{"formula": "monoclinic hafnium oxide", "case": "interstitial tantalum atom, charge +2, spin 1/2, about C1 symmetry, nucleus: O with 1 Ta at 2.12 Å and 4 Hf at 2.13 to 2.44 Å, 2.12 Å from the atom with the most spin", "xc": "PBEsol on HSE06 geometries", "isotropic ¹⁷O hyperfine constant A_iso [MHz]": -4.99, "anisotropic part b of the ¹⁷O hyperfine interaction (A∥ = a_iso + 2b) [MHz]": -2.73, "atomic spin population (Voronoi partitioning) [electrons]": 0.027}
{"formula": "α-quartz silica", "case": "interstitial iron atom, charge +2, spin 2, about C1 symmetry, nucleus: O with 2 Si at 1.66 to 1.67 Å and 1 Fe at 2.25 Å, 2.25 Å from the atom with the most spin", "xc": "PBEsol on HSE06 geometries", "isotropic ¹⁷O hyperfine constant A_iso [MHz]": -9.06, "anisotropic part b of the ¹⁷O hyperfine interaction (A∥ = a_iso + 2b) [MHz]": -2.25, "atomic spin population (Voronoi partitioning) [electrons]": 0.058}